{"compound": "tetragonal SnGe9", "space_group": "I-4m2, no. 119", "method": "optPBE-vdW", "density of electronic states g(E) within roughly 0.2 eV on either side of the Fermi level [states/eV per atom]": 0.061}
{"compound": "δ-tungsten monocarbide", "system": "uniaxially strained by +0.8% along [0001]", "method": "rev-vdW-DF2", "density of electronic states g(E) within roughly 0.2 eV on either side of the Fermi level [states/eV per atom]": 0.136, "strain energy per atom [meV/atom]": 1.832, "uniaxial tensile stress (negative in compression) [GPa]": 7.175}
{"compound": "rhombohedral PtTe", "space_group": "R-3m, no. 166", "method": "HSE06+D3(BJ)", "density of electronic states g(E) within roughly 0.2 eV on either side of the Fermi level [states/eV per atom]": 0.369, "mean Fermi velocity ⟨v_F⟩ [10⁵ m/s]": 10.14}
{"compound": "cubic MgPt6Cu", "space_group": "Fm-3m, no. 225", "method": "SG4", "remark": "doubtful", "density of electronic states g(E) within roughly 0.2 eV on either side of the Fermi level [states/eV per atom]": 0.809}
{"compound": "cubic Nb6RuSn", "space_group": "Pm-3, no. 200", "method": "HSEsol", "density of electronic states g(E) within roughly 0.2 eV on either side of the Fermi level [states/eV per atom]": 0.530}
{"compound": "tetragonal Pd2CuIn", "space_group": "P4/mmm, no. 123", "method": "HSE06", "density of electronic states g(E) within roughly 0.2 eV on either side of the Fermi level [states/eV per atom]": 0.169, "mean Fermi velocity ⟨v_F⟩ [10⁵ m/s]": 8.800}
{"compound": "orthorhombic Ti2AgAl3", "space_group": "Cmmm, no. 65", "system": "+1.5% biaxial strain parallel to (010)", "method": "AM05", "density of electronic states g(E) within roughly 0.2 eV on either side of the Fermi level [states/eV per atom]": 0.525}
{"compound": "TiNi", "space_group": "Pnma", "system": "on the lattice of TiIr", "method": "r2SCAN+rVV10", "remark": "doubtful: the average over energy may be far from the value at the Fermi level itself, and can even change the other way", "density of electronic states g(E) within roughly 0.2 eV on either side of the Fermi level [states/eV per atom]": 0.828}
{"compound": "tetragonal MgNiSi", "space_group": "P4/nmm, no. 129", "method": "r²SCAN", "density of electronic states g(E) within roughly 0.2 eV on either side of the Fermi level [states/eV per atom]": 0.489}
{"compound": "cubic CoGeSi", "space_group": "F-43m, no. 216", "method": "GGA-PBEsol", "density of electronic states g(E) within roughly 0.2 eV on either side of the Fermi level [states/eV per atom]": 0.432, "mean Fermi velocity ⟨v_F⟩ [10⁵ m/s]": 6.506, "Hill shear modulus [GPa]": 52.01, "VRH Young's modulus [GPa]": 140.4, "elastic tensor component C11 [GPa]": 211.4, "elastic tensor component C12 [GPa]": 128.5}
{"compound": "rhombohedral In5NAs3Sb", "space_group": "R3m, no. 160", "system": "under 1 GPa", "method": "r²SCAN", "density of electronic states g(E) within roughly 0.2 eV on either side of the Fermi level [states/eV per atom]": 0.083}
{"compound": "Mo3Ni2", "space_group": "C2/m", "system": "on the lattice of Fe3Ni2", "method": "HSE06", "density of electronic states g(E) within roughly 0.2 eV on either side of the Fermi level [states/eV per atom]": 0.332}
{"compound": "rhombohedral Ti3Mg2", "space_group": "R-3m, no. 166", "method": "LDA (VWN)", "density of electronic states g(E) within roughly 0.2 eV on either side of the Fermi level [states/eV per atom]": 1.578, "spin polarization P close to the Fermi level [%]": 1.01, "largest on-site spin moment [Bohr magnetons]": 0.589}
{"compound": "Nb3AsP2", "space_group": "P-6m2", "method": "r²SCAN", "density of electronic states g(E) within roughly 0.2 eV on either side of the Fermi level [states/eV per atom]": 0.225, "orientationally averaged unscreened plasma frequency [eV]": 2.113, "ω_p (basal plane) [eV]": 1.898, "c-axis unscreened plasma energy [eV]": 2.490, "direction-averaged ρλ [10⁻¹⁶ Ω m²]": 46.44, "ρ_0λ within the basal plane [10⁻¹⁶ Ω m²]": 56.60}
{"compound": "orthorhombic Ti3Ru", "space_group": "Immm, no. 71", "system": "+1% biaxial strain parallel to (001)", "method": "r²SCAN", "density of electronic states g(E) within roughly 0.2 eV on either side of the Fermi level [states/eV per atom]": 1.010, "mean Fermi velocity ⟨v_F⟩ [10⁵ m/s]": 2.707, "strain energy per atom [meV/atom]": 2.814, "mean in-plane stress (negative in compression) [GPa]": 2.779}
{"compound": "trigonal AuSnSb", "space_group": "P3m1, no. 156", "system": "under 6 GPa", "method": "MS-PBEl", "density of electronic states g(E) within roughly 0.2 eV on either side of the Fermi level [states/eV per atom]": 0.390, "mean Fermi velocity ⟨v_F⟩ [10⁵ m/s]": 12.23}
{"compound": "HfMoTi2N4", "space_group": "Pmm2", "method": "optB86b-vdW", "density of electronic states g(E) within roughly 0.2 eV on either side of the Fermi level [states/eV per atom]": 0.500}
{"compound": "orthorhombic SnGe5Si2", "space_group": "Cmm2, no. 35", "method": "GGA-PBEsol", "density of electronic states g(E) within roughly 0.2 eV on either side of the Fermi level [states/eV per atom]": 0.030}
{"compound": "tetragonal Hf3TiCN3", "space_group": "I4mm, no. 107", "method": "LDA", "density of electronic states g(E) within roughly 0.2 eV on either side of the Fermi level [states/eV per atom]": 0.298}
{"compound": "rhombohedral BaRhAg2", "space_group": "R3m, no. 160", "method": "HSE06", "density of electronic states g(E) within roughly 0.2 eV on either side of the Fermi level [states/eV per atom]": 0.355, "mean Fermi velocity ⟨v_F⟩ [10⁵ m/s]": 7.749}
{"compound": "tetragonal Ni2AuCu3", "space_group": "P4/mmm, no. 123", "method": "WC", "density of electronic states g(E) within roughly 0.2 eV on either side of the Fermi level [states/eV per atom]": 0.698}
{"compound": "cubic Ba3Ca", "space_group": "Fm-3m, no. 225", "method": "WC", "density of electronic states g(E) within roughly 0.2 eV on either side of the Fermi level [states/eV per atom]": 1.684}
{"compound": "rhombohedral MgRh5", "space_group": "R32, no. 155", "system": "+1.2% biaxial strain parallel to (0001)", "method": "GGA-PBEsol", "density of electronic states g(E) within roughly 0.2 eV on either side of the Fermi level [states/eV per atom]": 1.446, "strain energy per atom [meV/atom]": 5.051, "mean in-plane stress (negative in compression) [GPa]": 4.607}
{"compound": "W4Nb3", "space_group": "R-3m", "method": "r²SCAN", "density of electronic states g(E) within roughly 0.2 eV on either side of the Fermi level [states/eV per atom]": 0.465}